Simulation summary

Within r2SCAN, B_Si in gittinsite (CaZrSi₂O₇) (substituted fraction x = 1/6) is found to have a total magnetization of the cell of 1 μ_B and a maximum spin magnetic moment on a single atom of 0.595 μ_B.
V_P (q = 0) (site 2 of 5) in ordered AlP₀.₈₇₅As₀.₁₂₅ (space group Amm2) (32-atom simulation cell) was studied in r2SCAN+D3(BJ) (remark: doubtful), where its total magnetization of the cell equals 1 μ_B.